At the r2SCAN meta-GGA level, Ga7BN8 [Pm] shows a lowest Γ-point phonon frequency excluding acoustic modes (imaginary reported as negative) of 146.7 cm-1.
According to DFT (PBEsol), K4AlTaCl12 [R-3m] (+2.4% biaxial strain in the (10-10) plane) (remark: doubtful) has an electron effective mass m* of 1.72 m₀.
According to DFT (PBE), RuCoAgAl [F-43m] has an average DOS within approximately ±0.2 eV of the Fermi level of 1.078 states/eV per atom, a ⟨v_F⟩ of 2.479 10⁵ m/s, a degree of spin polarisation around E_F of -63.25 %, a G_H of 43.22 GPa, a Young's modulus (Voigt–Reuss–Hill average) of 119.2 GPa and an elastic constant C11 of 185.9 GPa.
At the DFT (PBE) level, a sheet of TaWS3Se (-2% uniaxial strain in its plane, at right angles to a shortest lattice vector) (remark: doubtful) shows an electron work function of 5.6 eV.